DFT results

compound; symmetry; functional; remark; result
Pr6MoO12; R-3; r²SCAN; 4f levels left out; calculated least direct gap 2.58 eV
Ba3Ag3InTe6; Cmc21; HSE; -; "calculated least direct gap 1.33 eV; calculated band gap with spin-orbit coupling 1.17 eV; calculated least direct gap with spin-orbit coupling 1.17 eV"
GdZnInSe3; Cmcm; r²SCAN+rVV10; -; "electrons per atom (filled shells, Gd 5d) 1.9; electrons per atom (filled shells, Gd 4f) 7.1; band centre from the valence band top (filled shells, Gd 4f) -5.08 eV; electrons per atom (filled shells, Zn 3d) 10; band centre from the valence band top (filled shells, Zn 3d) -7.18 eV; electrons per atom (filled shells, In 5s) 1.9"
K2TmYO4; P2/m; r²SCAN; -; mean electron effective mass 0.71 m_e